DFT (LDA) gives Cs2SrSn2Se4 (C2/m) (remark: doubtful: it includes the strain energy of another functional's geometry) a ΔEf of -1.09 eV/atom.
DFT (r2SCAN) predicts that Cd8S6SeTe (R3m) has a cell volume per atom of 26.9 Å^3/atom.
MACE-MPA-0 (machine-learned potential) predicts that Li2YAlSe2S2 (C2) has a ΔEf of -1.37 eV/atom.
DFT (r2SCAN) predicts that rhombohedral HfNb2Si2C5 (R3m, rhombohedral) (remark: without LO-TO splitting) has a top zone-centre optical mode of 826 cm^-1.
DFT (PBEsol) predicts that hexagonal HfCuSn (P-6m2, hexagonal) (remark: doubtful) has an electron-phonon resistivity at 300 K of 69.0 μΩ·cm.
DFT (r2SCAN) gives tetragonal Mg2SSe (P-4m2, tetragonal) (+2.4% uniaxial strain along [001], other dimensions held) a strain energy per atom of 2.899 meV per atom and a uniaxial stress (tension positive) of 1.635 GPa.
DFT (r2SCAN) gives cubic ScRhFeCd (F-43m, cubic) (remark: doubtful: the run may have ended in a false, metastable or unconverged electronic or spin state) a lowest optical phonon frequency at Γ (imaginary shown as negative) of 83.18 cm^-1.
SCAN predicts that tetragonal SnCdSe2 (P-4m2, tetragonal) has a calculated Eg^dir of 0.726 eV.
r2SCAN+D3(BJ) gives orthorhombic PtNO2F6 (Cmmm, orthorhombic) (at 1.5 GPa) (remark: doubtful: two programs disagree under rVV10) a unit-cell edge length a of 6.429 Å and a (V − V0)/V0 of -5.514 %.
DFT (PBEsol) predicts that Ge4STe3 (R-3m) has a ΔEf of -0.12 eV/atom.
PET-OMat-S (machine-learned potential) gives rhombohedral Y2LuAlO6 (R-3, rhombohedral) (remark: without LO-TO splitting) a top zone-centre optical mode of 662 cm^-1.
vdW-DF2 predicts that trigonal Ti6Al2N (P-3m1, trigonal) has a cell volume per atom of 15.8 Å^3/atom.